CuAsTe [Pnma] | DFT (r2SCAN) | volume 24.7 Å^3/atom
Al4B6O15 [R3], temperature: 300 | Boltzmann equation in r²SCAN | BTE-calculated mean phonon thermal conductivity κ_ph at 300 K using the r²SCAN functional 15.22 W/mK | lattice thermal conductivity along the least conductive direction at 300 K (BTE, r2SCAN) 11.18 W/mK | ratio of maximum to minimum directional lattice thermal conductivity at 300 K from the Boltzmann transport equation with the r2SCAN functional 2.08 | mean phonon Γ/ω at 300 K (r2SCAN BTE) 0.80 % | relative coherence contribution to the lattice thermal conductivity at 300 K (BTE, r2SCAN) 2.86 %
BiInSe3 [R3m] | r²SCAN+rVV10 | magnetization M 0.00 μ_B/atom
Ag2CdGeO4 [Pmn21] | HSE06+D3 | volume 14.7 Å^3/atom
MgZn2N2 [P-3m1] | DFT (r2SCAN) | max. principal κ_L (300 K, BTE, r2SCAN) 3.77 W/mK
zinc tin diphosphide (ZnSnP2) [P-4m2] | HSE06 with spin-orbit coupling where it matters, over all directions | electron band mass 0.19 mₑ
Tb5Fe12As7 [P4/mmm] | DFT (r2SCAN) | volume 17.8 Å^3/atom
CsGaSi7Te12 [P1], temperature: 300 | Boltzmann equation in r²SCAN | mean phonon Γ/ω at 300 K (r2SCAN BTE) 9.81 %
Re3CO [P-3m1] | DFT (r2SCAN) | modulus of elasticity in shear 75 GPa | tensile modulus 190 GPa
W2Re6B [P-3m1] | DFT (r2SCAN) | volume 14.1 Å^3/atom
(101) CuHg2CdGaTe5 surface [C2221] | r²SCAN+rVV10 | surface energy σ 0.36 J/m2
thallium indium selenide (TlInSe2) [R-3m] | r²SCAN's bands fitted to HSE06's (with spin-orbit coupling) | band gap used in the calculation (HSE06 with spin-orbit coupling) 0.21 eV